DFT results

| formula | space group | case | method | chemical isomer shift of antimony with respect to InSb [mm/s] | electric quadrupole interaction parameter eQV_zz for antimony [mm/s] | main component V_zz of the EFG tensor at Sb [×10²¹ V/m²] | η of the EFG at Sb |
|---|---|---|---|---|---|---|---|
| MnPt₉Sb₂ | P4/mmm, no. 123 | 121Sb Mössbauer spectrum | r²SCAN | 0.58 | -0.84 | 1.92 | 0.00 |
| NaTl₂SbS₄ | Pmn2₁, no. 31 | 121Sb Mössbauer spectrum | r2SCAN+rVV10 | 2.60 | -1.86 | 4.25 | 0.36 |
| Ti₅CuSb₂ | I4/mcm, no. 140 | 121Sb Mössbauer spectrum | r²SCAN | 2.25 | -5.26 | 12.0 | 0.81 |
| La₂Pt₃Sb | Fmmm, no. 69 | 121Sb Mössbauer spectrum | r²SCAN | 1.42 | 6.28 | -14.3 | 0.06 |
| Hf₃Ga₂Sb | Pbcm, no. 57 | 121Sb Mössbauer spectrum | r²SCAN | 2.12 | 4.48 | -10.2 | 0.03 |
| BiSbTeO6 | P-31c | 121Sb Mössbauer spectrum | r²SCAN | 7.69 | -2.03 | 4.64 | 0.00 |
| Na₂TlSbF₆ | R3, no. 146 | 121Sb Mössbauer spectrum | r²SCAN | -7.20 | 10.95 | -25.0 | 0.00 |
| Y₂BiSbO₈ | Cmmm, no. 65 | 121Sb Mössbauer spectrum | r²SCAN | 7.85 | 5.75 | -13.1 | 0.89 |
| Sc₆SbAs₃S₂ | C2/m, no. 12 | 121Sb Mössbauer spectrum | r²SCAN | 1.38 | 0.63 | -1.44 | 0.12 |
| La₄GeSbTe₂ | P2/m, no. 10 | 121Sb Mössbauer spectrum | r2SCAN+rVV10 | 1.16 | -0.91 | 2.07 | 0.61 |
| C₁₃H₁₃Cl₄N₂OSb | P1̄, no. 2 | 121Sb Mössbauer spectrum | r2SCAN+rVV10 | -8.54 | 5.86 | -13.4 | 0.20 |
| Cs₄Rb₂BiSb | P6̄m2, no. 187 | 121Sb Mössbauer spectrum | r2SCAN+rVV10 | 0.72 | -0.20 | 0.46 | 0.00 |
| Cs₈Sb₂Se | Immm, no. 71 | 121Sb Mössbauer spectrum | r2SCAN+rVV10 | 0.87 | 2.32 | -5.29 | 0.63 |
| Sc₄AuC₂Sb | P6̄m2, no. 187 | 121Sb Mössbauer spectrum | r²SCAN | -0.71 | 15.34 | -35.0 | 0.00 |
| Tl₇SbSe₆ | R3, no. 146 | 121Sb Mössbauer spectrum | r2SCAN+rVV10 | -3.93 | 7.26 | -16.6 | 0.00 |
| Ti₈Sb | I4/mmm, no. 139 | 121Sb Mössbauer spectrum | r²SCAN | 2.44 | 2.43 | -5.54 | 0.00 |